(XeF2)(IF5) (space group I4/m) by r2SCAN+rVV10 → ρ_calc 4.38 g/cm^3, energy above the convex hull of competing phases -20 meV per atom, E_coh 2.25 eV atom⁻¹ [measured: density 4.05 g/cm³ (single crystal, X-ray density, X-ray diffraction)]
tetragonal Hf2ZnSb3 (space group P-4m2, #115) by DFT (r2SCAN) → bulk elastic modulus 97 GPa
orthorhombic V5Si (space group Cmmm, #65) by DFT (r2SCAN) (remark: the magnetic order is undecided) → magnetic moment 0.00 μB per atom
UCoGa5 (space group P4/mmm) by DFT (r2SCAN) → ρ_calc 8.33 g/cm^3, E_coh 3.53 eV atom⁻¹, DOS(EF) 0.478 per eV per atom [measured: density 8.88 g/cm³ (HoGa5Co type, single crystal, X-ray density, X-ray diffraction)]
monoclinic Ba2Bi2O5 (space group P21/m, #11), (100)-oriented surface by DFT (r2SCAN) → VBM depth below vacuum 5.08 eV
orthorhombic Y3InTe2 (space group Immm, #71) by r2SCAN+rVV10 → E_f -1.27 eV atom⁻¹
Zn16TaSi15O48 (space group P1) by DFT (r2SCAN) → rigidity modulus 49 GPa, Young modulus 123 GPa
rhombohedral CsBiS2 (space group R-3m, #166) by hybrid DFT (HSE06) → calculated smallest valence-to-conduction band separation at the same k-point 2.37 eV, calculated energy gap including spin-orbit interaction 1.42 eV [measured: CsBiS2 (β, CsSbS2 type, P21/c): band gap 1.43 eV; CsBiS2 (γ): band gap 1.1 eV]
hexagonal NdHBr2 (space group P63/mmc, #194) by r2SCAN+rVV10 → rigidity modulus 17 GPa, Young modulus 43 GPa
Li4Sc2O5 (space group Cmmm) by DFT (r2SCAN) → mean atomic volume 10.2 Å^3/atom
tetragonal CaFe2Si2 (space group I4/mmm, #139) by DFT (r2SCAN) → ρ_calc 4.37 g/cm^3, energy above the convex hull of competing phases 33 meV per atom, E_coh 4.50 eV atom⁻¹, DOS(EF) 0.37 per eV per atom
Tl3HCl4 (space group Pmn21) by DFT (r2SCAN) → magnetic moment 0.00 μB per atom
Ca3Rh2 (space group I4/mmm), (001) surface by DFT (r2SCAN) → surface energy γ 0.32 J/m^2
triclinic Lu7TiNb8C16 (space group P-1, #2) by DFT (r2SCAN) → rigidity modulus 176 GPa, Young modulus 418 GPa
Tl2Ba3O6 (space group I4/mmm) by DFT (r2SCAN) → calculated energy band gap 0.00 eV
monoclinic AgMgGaTe3 (space group Cm, #8), (010)-oriented surface by r2SCAN+rVV10 → VBM depth below vacuum 5.40 eV